Calculated properties

MoTi4C4 (I4/m, tetragonal) was studied in DFT-r2SCAN, where its number of 3d electrons per titanium atom in filled states equals 2.8, its Ti 3d-band center vs. E_F (occupied states) equals -2.91 eV, its number of 4d electrons per molybdenum atom in filled states equals 5.0, its Mo 4d-band center vs. E_F (occupied states) equals -2.93 eV, its number of 2p electrons per carbon atom in filled states equals 3.3 and its C 2p-band center vs. E_F (occupied states) equals -3.54 eV.
Al2La3Si2 (Immm, orthorhombic) was studied in DFT-r2SCAN, where its number of 5d electrons per lanthanum atom in filled states equals 2.2, its La 5d-band center vs. E_F (occupied states) equals -1.64 eV, its number of 4f electrons per lanthanum atom in filled states equals 0.1, its La 4f-band center vs. E_F (occupied states) equals -1.53 eV, its number of 3p electrons per aluminum atom in filled states equals 2.1 and its Al 3p-band center vs. E_F (occupied states) equals -2.70 eV.
Within DFT-r2SCAN, ZrUK2O6 (Fm-3m, cubic) is found to have a number of 4d electrons per zirconium atom in filled states of 1.7, a Zr 4d-band center vs. VBM (occupied states) of -2.71 eV, a number of 2p electrons per oxygen atom in filled states of 4.8 and an O 2p-band center vs. VBM (occupied states) of -1.75 eV.
TlBa2YS5 (Cmc21) was studied in r²SCAN+rVV10, where its number of 3p electrons per sulfur atom in filled states equals 5.0 and its S 3p-band center vs. VBM (occupied states) equals -1.44 eV.
IrBa3Cl2 (C2/m, monoclinic) was studied in r²SCAN+rVV10, where its number of 5p electrons per barium atom in filled states equals 5.9, its Ba 5p-band center vs. E_F (occupied states) equals -14.40 eV, its number of 5d electrons per iridium atom in filled states equals 8.9, its Ir 5d-band center vs. E_F (occupied states) equals -2.13 eV, its number of 3p electrons per chlorine atom in filled states equals 5.8 and its Cl 3p-band center vs. E_F (occupied states) equals -6.30 eV.
LaRaF5 (C2/c, monoclinic) was studied in DFT-r2SCAN, where its number of 5d electrons per lanthanum atom in filled states equals 0.9, its La 5d-band center vs. VBM (occupied states) equals -1.67 eV, its number of 4f electrons per lanthanum atom in filled states equals 0.2, its La 4f-band center vs. VBM (occupied states) equals -0.91 eV, its number of 2p electrons per fluorine atom in filled states equals 5.7 and its F 2p-band center vs. VBM (occupied states) equals -0.90 eV.
Within r²SCAN+U, PuTl2KF6 (P-1, triclinic) is found to have a number of 3p electrons per potassium atom in filled states of 6.0, a K 3p-band center vs. VBM (occupied states) of -13.44 eV, a number of 6s electrons per thallium atom in filled states of 1.8, a Tl 6s-band center vs. VBM (occupied states) of -5.14 eV, a number of 6p electrons per thallium atom in filled states of 0.4 and a Tl 6p-band center vs. VBM (occupied states) of -5.51 eV.
Within DFT-r2SCAN, AuAg5Mg6 (Cmmm, orthorhombic) is found to have a number of 4d electrons per silver atom in filled states of 9.9, an Ag 4d-band center vs. E_F (occupied states) of -5.39 eV, a number of 5d electrons per gold atom in filled states of 9.8 and an Au 5d-band center vs. E_F (occupied states) of -5.07 eV.
Within r²SCAN+rVV10, C17H13ClO2 (P21) is found to have a number of 2p electrons per carbon atom in filled states of 2.8, a C 2p-band center vs. VBM (occupied states) of -4.70 eV, a number of 1s electrons per hydrogen atom in filled states of 0.7, a H 1s-band center vs. VBM (occupied states) of -5.66 eV, a number of 2p electrons per oxygen atom in filled states of 4.4 and an O 2p-band center vs. VBM (occupied states) of -3.84 eV.
Within DFT-r2SCAN, Gd11Y5O24 (C2) is found to have a number of 5d electrons per gadolinium atom in filled states of 1.2, a Gd 5d-band center vs. VBM (occupied states) of -2.03 eV, a number of 4f electrons per gadolinium atom in filled states of 7.1, a Gd 4f-band center vs. VBM (occupied states) of -1.84 eV, a number of 4d electrons per yttrium atom in filled states of 1.2 and an Y 4d-band center vs. VBM (occupied states) of -2.04 eV.
half-Heusler NbRuSb (F-43m) was studied in DFT-r2SCAN, where its number of 5p electrons per antimony atom in filled states equals 3.4 and its Sb 5p-band center vs. VBM (occupied states) equals -3.54 eV.
Al2MgTe2Se2 (C2, monoclinic) was studied in r²SCAN+rVV10, where its number of 3p electrons per aluminum atom in filled states equals 1.8, its number of 5s electrons per tellurium atom in filled states equals 1.7, its Te 5s-band center vs. VBM (occupied states) equals -10.48 eV, its number of 5p electrons per tellurium atom in filled states equals 4.6, its Te 5p-band center vs. VBM (occupied states) equals -1.78 eV and its number of 4p electrons per selenium atom in filled states equals 4.8.
Within DFT-r2SCAN, Ga2Ti2Y (I4/mmm, tetragonal) is found to have a number of 4p electrons per gallium atom in filled states of 2.6 and a Ga 4p-band center vs. E_F (occupied states) of -2.00 eV.
Within r²SCAN+rVV10, C15H14N2O6 (P-1, triclinic) is found to have a number of 2p electrons per nitrogen atom in filled states of 2.6 and a N 2p-band center vs. VBM (occupied states) of -6.59 eV.
Within DFT-r2SCAN, AcCdPO (P4/nmm) is found to have a number of 6d electrons per actinium atom in filled states of 1.3, an Ac 6d-band center vs. VBM (occupied states) of -3.48 eV, a number of 5f electrons per actinium atom in filled states of 0.5, an Ac 5f-band center vs. VBM (occupied states) of -2.88 eV, a number of 4d electrons per cadmium atom in filled states of 10 and a Cd 4d-band center vs. VBM (occupied states) of -8.86 eV.
NiTiGe2 (P4/nmm, tetragonal) was studied in DFT-r2SCAN, where its number of 4p electrons per germanium atom in filled states equals 2.9 and its Ge 4p-band center vs. E_F (occupied states) equals -3.73 eV.